crystal & space group & case & functional & result \\
\hline
BC8 germanium & - & at 2.5 gigapascals & DFT-PBE & average DOS within approximately ±0.2 eV of the Fermi level 0.200 states/eV per atom; relative enthalpy ΔH vs. the R$\bar{3}$ polymorph 1.110 meV/atom \\
Mn$_{3}$Co$_{3}$GaGe & P4mm & uniaxial strain ∥ [001]: +2%, transverse dimensions constant & DFT-PBEsol & average DOS within approximately ±0.2 eV of the Fermi level 0.914 states/eV per atom; spin polarisation near the Fermi level 3.12 %; largest atomic spin magnetic moment 2.277 μB; longitudinal stress in uniaxial tension (+) or compression (−) 3.766 GPa \\